At the DFT-r2SCAN level, Fe$_3$CoPt$_4$ (110) (P4/mmm, no. 123) (t$_{film}$ = 3.8 Å) shows a magnetic moment per atom of 1.76 μB/atom.
According to DFT (LDA), a (001) thin film of FeF$_2$ (approx. thickness 10 Å, Cl instead of the outermost F) has a magnetic moment per atom of 1.33 μB/atom.
According to HSEsol, a (010) film of Ba3Cu2O5 (about 8 Å thick (on the ordered crystal's own axes), with Pb for the outermost Ba) has a magnetic moment per atom of 0.10 μB/atom.
At the DFT-PBEsol level, TlMnVCl$_6$ (11$\bar{2}$0) (P312, no. 149) (t$_{film}$ = 9.5 Å) shows a magnetic moment per atom of 0.78 μB/atom.
According to DFT-PBEsol, NiAlS$_2$ (110) (I$\bar{4}$2d, no. 122) (t$_{film}$ = 5.5 Å) has a magnetic moment per atom of 0.25 μB/atom.
At the vdW-DF2 level, BaVAs$_2$O$_8$ (100) (C2/m, no. 12) (t$_{film}$ = 8.2 Å) shows a magnetic moment per atom of 0.08 μB/atom.
According to DFT-PBEsol, Hf$_2$MnIr (110) (P4/mmm, no. 123) (t$_{film}$ = 4.5 Å) has a magnetic moment per atom of 0.48 μB/atom.
At the DFT (LDA) level, Hf$_3$TaMn$_4$ (P4/mmm, no. 123) (remark: doubtful) shows a magnetic moment per atom of 0.00 μB/atom.
At the DFT-HSE06 level, IrRhCoNi (R3m, no. 160) shows a magnetic moment per atom of 1.14 μB/atom.
At the HSE12 level, a (0001) thin film of Pt$_2$Cu (approx. thickness 13 Å, Ni instead of the outermost Pt) (remark: doubtful) shows a magnetic moment per atom of 0.36 μB/atom.
According to r²SCAN+rVV10, TaCo$_2$Al$_5$ (100) (I4/mmm, no. 139) (t$_{film}$ = 5.8 Å) has a magnetic moment per atom of 0.19 μB/atom.
At the AM05 level, AgCo3CuAl3 (P4mm) shows a magnetic moment per atom of 0.43 μB/atom.